Compound	Functional	Shortest C-Ru distance (adsorbate C, surface Ru) [angstrom]	Shortest O-Ru distance (adsorbate O, surface Ru) [angstrom]	Maximum C–C bond distance in the adsorbate [angstrom]	r_max(C–O), adsorbate-internal bonds [angstrom]
CH2C(OH)CHCO adsorbed on Ru(0001)	rev-vdW-DF2	2.07	2.08	1.46	1.42